Simulation summary

Compound & Space group & Method & K$_{0}$ [GPa] \\
\hline
Pt$_{2}$Ta & I4/mmm & PET-OMAD-S (machine-learned potential) & 255 \\
Cd$_{3}$HgSSe$_{2}$Te & Cm & Stillinger-Weber (force field) & 52 \\
NaPSr & P-62m & DFT (PBEsol) & 41 \\
NiPd$_{2}$Ti$_{2}$ & Cm & DFT (PBEsol) & 180 \\
TaNb3BiN3 & Cm & PET-OMAD-S (machine-learned potential) & 141 \\
As$_{3}$CsMg$_{2}$Zn$_{2}$ & Pmmm & PET-OMAD-S+D3(BJ) (machine-learned potential) & 38 \\
BaCuInSn$_{2}$ & Imm2 & DFT (PBEsol) & 54 \\
S$_{3}$TeZr$_{2}$ & Pm & rVV10 & 32 \\
Ca$_{2}$PtZn & Amm2 & PET-OMAD-S (machine-learned potential) & 48 \\
Ag4Ge2S4TeSe & Cm & DFT (PBEsol) & 59 \\
I$_{6}$InNa$_{2}$Y & R3 & DFT (PBEsol) & 14 \\
S$_{4}$Sc$_{3}$Y & Pm-3m & r2SCAN meta-GGA & 103 \\